- chlorinated α-Al2O3(0001), with 5.1 terminal Cl and 5.1 bridging OH per nm², surface Cl atom (bonded to Al; level with the surface's top heavy atom; one of 7 alike): r2SCAN+rVV10 d_Cl-Al 2.09 Å
- vacancy of Pb paired with a vacancy of O at the 180° domain wall on (100) in tetragonal PbTiO3, with a and b clamped to SrTiO3, charge 0, defect at (0, 0, 0) and (-0.5, 0, -0.5) of the non-polar parent's cell, one defect per 65 Å² of wall: HSE06 on r2SCAN+rVV10 geometries (remark: not checked against measurements) defect–domain-wall binding energy (positive = attractive) 0.316 eV, absolute energy difference between the two domains 0.500 eV
- cobalt silicide (CoSi2), open ledge with line direction [11-2] on the (111)-oriented surface, fluorite structure, unreconstructed, terrace ending in a whole Si-Co-Si layer, one layer high, from the vicinal (132) surface with terraces 7.5 Å wide, second lowest-energy edge termination in PBEsol at midway chemical potentials, whose least coordinated atom is Si with 5 neighbours, stoichiometric: PBEsol (remark: the same calculation in r2SCAN+rVV10 missed its lab check) ledge formation energy per edge repeat unit 1861 meV, E_step per unit length 285.9 meV/Å
- tantalum nitride (Ta2N) (P-31m), interstitial Cl, most stable site, Cl takes a site of N and pushes that atom out, Cl next to 6 Ta and 1 N, host N displaced off the lattice sites, Cl taken from Cl2 gas: r2SCAN (remark: not checked against measurements; the lowest interstitial has a host atom off its site, which may take a high barrier to reach) energy of solution ΔE_sol (ZPE not included) 5.33 eV, heat of solution with zero-point correction 5.38 eV
- elementary step CH3C(C)C(CH3)CHO* + O* → CH3C(C)C(CH3)CO* + OH* on Ru(10-15): optB88-vdW//rev-vdW-DF2 (remark: not checked against measurements) reaction energy with each species adsorbed separately -0.03 eV
- H_i defect in amorphous In-Ga oxide, cation ratio In:Ga = 3:1, 180-atom sample no. 3: HSE06 (relaxed in HSE06) + transition-state theory with r2SCAN prefactors (remark: a learned potential made the glass; the activation energy is too high, to judge by measurements) log10 D (cm²/s) at 100 °C, q = +1 -17.2, log10 D (cm²/s) at 200 °C, q = +1 -13.8, log10 D (cm²/s) at 300 °C, q = +1 -11.6, log10 D (cm²/s) at 400 °C, q = +1 -10.1
- gaseous RhCp(N2)⁺, doublet, cation of: (cyclopentadienyl)(dinitrogen)rhodium: ωB97X-D3(BJ) q_Hirshfeld(Rh) 0.49 e, total Hirshfeld charge of the cyclopentadienyl group 0.37 e, Hirshfeld charge on the dinitrogen ligand 0.14 e, net Hirshfeld spin population at the Rh site 0.69, Hirshfeld α − β electron population of the cyclopentadienyl ligand 0.27, Hirshfeld spin population on the dinitrogen ligand 0.04
- Co(0001) (clean surface), reaction BuPO3H2 → O2P(OH)Bu* + H* (by O-H scission; BuPO3H2 = butylphosphonic acid), 1.47 nm² cell: RPBE//r2SCAN+rVV10 (remark: r2SCAN+rVV10 missed its lab check on barriers) ETS − EIS, with the adsorbed state as initial state (IS) 0.40 eV, ETS relative to the separated reactants 0.60 eV
- amorphous In-Ga-Zn oxide (In:Ga:Zn = 2:2:1), Ga atom (bonded to 4 O at 1.81 to 1.87 Å) (the lower in coupling of 2 such), defect-free, quenched sample 8: r2SCAN with semicore states (remark: such values missed their lab check; a learned potential made the glass) ⁷¹Ga QCC (C_Q) -18.8 MHz
- HfCl4 adsorbed on β-Si3N4(0001) with 6.0 OH and 6.0 NH per nm², coverage 0.67 per nm², intact: RPA+rSE@PBEsol//r2SCAN+rVV10 (remark: not checked against measurements; the surface is metastable, as it has a lower form; a bond of the surface opens) ΔE_ads (negative means binding) -1.42 eV
- thermal ALD of Mo3Si on Si-terminated Mo3Si(110) from Mo((CH3)3CN)2(N(CH3)2)2, then SiH3CH3, doses: 10 Pa for 2 s then 100 Pa for 10 s, with 5 s purges: a mean-field microkinetic model on optB88-vdW//rev-vdW-DF2 (worse than guessing on published processes) (remark: this model missed its lab check; growth from the precursor alone may be false; the model has no sink for the precursor's carbon, so any that stays limits growth; saturation is unsure, as dense layers rebuild the surface; no growth of Mo3Si, with solid C favoured; that may be false, as this functional puts deposition too far uphill) net Mo growth per cycle at 100 °C 0.00 atoms/nm², net Si growth per cycle at 100 °C 0.00 atoms/nm²
- the reaction SiCl2CH2CHCH2* → SiClCH2CHCH2* + Cl* on Si-terminated MnP-type RhSi(011) (axes b < a < c): RPBE//rev-vdW-DF2 (remark: not checked against measurements) reaction energy with each species adsorbed separately -0.48 eV
- W(110) (clean surface), methoxo(methyl)bis(methylcyclopentadienyl)hafnium adsorbed on a full inhibitor layer of acetylacetone (enol) (bound by Hacac → C5H7O2* + ½ H2; 2.7 per nm²), 1.48 nm² cell: r2SCAN+rVV10 (remark: not checked against measurements) E_ads of the molecule (negative = bound) -0.82 eV
- H/Si(100)-(2×1) at 1 ML coverage (one H on each dimerized Si), band of the antisymmetric Al-C stretch of CH3 bonded to Al (mixed with the rock of CH3 bonded to Al; one mode per cell) at the reacting site after the step Si-H* + AlMe3 → Si-AlMe2* + CH4, 1.2 nm² cell: rev-vdW-DF2 (remark: the product may have lower forms) harmonic normal-mode frequency 679 cm-1
- gas-phase reaction ZrEt3 → ZrEt2 + Et: PBE0-D3(BJ) d_reactant(Zr-C), leaving ligand 2.204 Å, Wiberg-Mayer bond order to the leaving group (total) 0.88, relaxed force constant (1/compliance constant) of the scissile bond 156 N/m, q_Bader(LG), reactant (LG = leaving group) -0.56 e, electronic bond dissociation energy without fragment relaxation 328 kJ/mol
- 4H-SiC, interstitial Mo, net spin 3 μB at charge +3 and 2 μB at charge +2: HISS (remark: the spin is unsure) mass-weighted displacement ΔQ between charge states +3 and +2 0.95 amu^½ Å, largest shift in atomic position between the relaxed +3 and +2 charge states 0.07 Å
- monoclinic HfO2 (P21/c), interstitial Ti, in its lowest form at each charge: HSE06 (remark: the spin is unsure; the supercell may bias an open shell's anisotropy; not checked against measurements) (+3/+2) charge transition level above the VBM at -1.5% hydrostatic volume change 3.182 eV, (+3/+2) charge transition level above the VBM at +1.5% hydrostatic volume change 3.259 eV, defect level E(+3/+2) − Ev, (001) biaxial strain of -2% 3.250 eV, defect level E(+3/+2) − Ev, (001) biaxial strain of +2% 3.242 eV, Fermi level above EV at which the stable charge state changes between +3 and +2, at -1% strain under uniaxial stress along [100] 3.209 eV, Fermi level above EV at which the stable charge state changes between +3 and +2, at +1% strain under uniaxial stress along [100] 3.219 eV
- monoclinic ZrO2 (P21/c), Ir on Zr's site: DD-RSH-CAM (remark: spin-orbit coupling matters here, and is left out; less sure for a partly filled d or f shell; the carriers may be the host's own; a charge may not be stable) trap level Et − Ev (2+/3+) 0.53 eV, trap depth Ec − Et (2+/3+) 5.76 eV
- vanadium silicide (VSi2) (P6222), free-standing (0001) slab, 0.21 nm thick,, 1 atomic layer: PBEsol on rescaled r2SCAN geometries (remark: this method missed its lab check on elements' work functions) work function 4.73 eV
- TiF4* on Al-terminated Al3Ti(110): r2SCAN+rVV10//rev-vdW-DF2 (remark: the same calculation in rev-vdW-DF2 missed its lab check on binding energies) harmonic ΔG_ads at 200 °C, 10 Pa -1.33 eV, harmonic ΔG_ads at 300 °C, 10 Pa -1.06 eV, harmonic ΔG_ads at 400 °C, 10 Pa -0.79 eV
- gas-phase electron-impact dissociative ionization FCO + e⁻ → O⁺ + CF + 2e⁻: PBE0-D3(BJ)//ωB97X-D3(BJ) (remark: not checked against measurements) minimum energy thermochemically required for the reaction at 0 K 20.81 eV
- first transition state in the aqueous cleavage of the Ge-N bond of Ge(OH)3-NH2 (a cluster model of the oxidised surface of a nitride of Ge) by HF, 3 further explicit waters, etchant at 1 mol/L, associative path; at this point: Ge-F forms: ωB97M-V/SMD//B3LYP-D4 Wiberg bond index of the Ge–N bond to the leaving group 0.57, IAO charge on the central Ge atom 1.74 e, charge of the departing N atom in the intrinsic atomic orbital basis -0.75 e, Wiberg index of the developing Ge···F bond 0.07
- gaseous InClBr2⁻, doublet, anion of: dibromochloroindium: ωB97X-D3(BJ) ZPVE 0.058 eV
- one copper atom on free-standing monolayer 1H-WS2 with a vacancy of one tungsten and three of its sulfur neighbours (cut from the upper face): r2SCAN+rVV10 (remark: this method missed its lab check) adsorption energy at the most stable site, relative to the isolated atom (positive = bound) 4.10 eV, transition-state energy relative to the isolated atom, for passage through the sheet -4.03 eV, relative energy of the deepest site (zero: Cu atom in its bulk) 0.03 eV, saddle-point energy for Cu permeation through the sheet, relative to bulk Cu 0.10 eV, energy at the most stable site relative to an adatom on the pristine sheet -2.65 eV, relative energy of the pass-through transition state (zero: adatom on pristine sheet) -2.58 eV
- free-standing brookite TiO2(001) slab with 6 cation layers, indexed on a 9.2 × 5.4 × 5.1 Å cell, with 2 × (O added as a peroxide) on each face per 50 Å² cell: one-shot HSE06 on r2SCAN+rVV10 orbitals and geometries (remark: not checked against measurements; the k-mesh can miss a band edge) depth of the valence band maximum below the higher of the two surface vacuum levels 7.61 eV, ionization energy of the surface with the lower vacuum level 7.53 eV
- amorphous 3:1:2 indium-gallium-zinc oxide, O atom (neighbours Ga at 1.90 Å (which has 4 O), Zn at 2.04 Å (3 O), In at 2.17 Å (6 O), In at 2.49 Å (6 O); 3.14 Å from the defect) at an O vacancy (charge +1; the missing O was bonded to 1 In, 1 Ga and 2 Zn; nearest metals Zn at 2.1 Å, Zn at 2.1 Å, In at 2.5 Å, Ga at 2.9 Å and Ga at 3.2 Å): r2SCAN (remark: a learned potential made the glass; it may ionize in a larger cell; this form is never the stable one in HSE06) s-projected atomic spin population (PAW sphere) 0.007 electrons, p contribution to the atom's net spin in its projector augmented-wave (PAW) sphere 0.029 electrons
- amorphous SiO2 with 4.1 OH/nm², reaction O-[C6H15Si]* + Hf(NMe2)4 → O-Hf(NMe2)3* + [C6H15Si]NMe2 (Hf(NMe2)4 = tetrakis(dimethylamido)hafnium) at a full inhibitor layer of butyl(dimethylamino)dimethylsilane (bound by SiMe2(nBu)(NMe2) + H* → SiC6H15* + C2H7N; 2.1 per nm²), 1.45 nm² cell: r2SCAN+rVV10 (remark: not checked against measurements; from a constrained structure, not a true saddle; one patch of a glass that a learned potential made; the slab has a lower form; the true top may be higher) ETS relative to the separated reactants 0.90 eV, ETS − EIS, with the adsorbed state as initial state (IS) 1.73 eV
- defective α-AlF3(01-12) surface with one AlF3 added as an ad-unit, ligand transfer F* + SiCl4 → Cl* + SiFCl3, which hands Cl to the added Al atom (originally bonded to 5 F; already with 2 Cl in place of as many F), 1.92 nm² cell: RPBE//r2SCAN+rVV10 (remark: not checked against measurements; a state may be metastable) reaction energy from the separated reactants to the separated products, in the surface's lowest form found 0.04 eV
- LaSn intermetallic (Cmcm), axes c < a < b: PBEsol + Boltzmann transport with electron-phonon scattering (remark: the same calculation in r2SCAN missed its lab check on Hall coefficients for a constant mean free path; so anisotropic that a polycrystal's value can lie far from the mean) ordinary Hall coefficient for B ∥ a and ωcτ ≪ 1 at 295 K (RH < 0 for electrons) 1.98 ×10⁻¹⁰ m³/C, ordinary low-field Hall coefficient RH for B ∥ b at 295 K (negative for electrons) 9.58 ×10⁻¹⁰ m³/C, normal Hall coefficient at 295 K in a weak magnetic field parallel to c (negative for n-type conduction) 6.38 ×10⁻¹⁰ m³/C, directionally averaged low-field Hall coefficient R0 at T = 295 K 5.98 ×10⁻¹⁰ m³/C, Hall mobility μH limited by electron-phonon scattering (T = 295 K, from orientationally averaged quantities) 12 cm²/Vs
- gas-phase protolysis Rh(acac)(cod) + HCl → Rh(cod)Cl + Hacac, Hacac: acetylacetone (enol), acac: acetylacetonate, cod: 1,5-cyclooctadiene: ωB97X-D3(BJ) Rh–Cl internuclear separation for the new bond in the first-listed product 2.27 Å, MBO of the newly formed Rh–Cl bond in product 1 0.83, Hirshfeld partial charge on the Rh atom of the first product 0.36 e, r(H–O) for the bond formed in the second product 1.01 Å, MBO of the newly formed H–O bond in product 2 0.86
- clean amorphous InGaZnO4 surface, surface Zn atom (bonded to 3 O, and to F of the adsorbate; 1.6 Å below the adsorbate-free surface's top heavy atom) beside intact adsorbed WF6, coverage 0.86 per nm²: PBEsol ΔSCF on r2SCAN+rVV10 geometries (remark: its lab check passed, but had no case like this; one small patch, and a learned potential made the glass; partly dissociated, with a bond stretched by over 18%; a bond of the surface opens) ΔBE(Zn 2p3/2) vs. the substrate peak 0.43 eV
- fluorine-passivated β-Ga2O3(010) with 11.6 fluorine atoms per nm², ligand transfer F* + HBr → Br* + HF, which hands Br to a top Ga atom (originally bonded to 3 F and 2 O), 1.37 nm² cell: transition-state theory on ωB97M-V//r2SCAN+rVV10 (remark: r2SCAN+rVV10 missed its lab check on barriers; the barrier may be largely the molecule's release from another site; the surface is metastable, as it has a lower form) log10 k (k in s⁻¹) at 150 °C, starting from the adsorbed state 10.8, log10 k (k in s⁻¹) at 250 °C, starting from the adsorbed state 11.2, log10 k (k in s⁻¹) at 350 °C, starting from the adsorbed state 11.5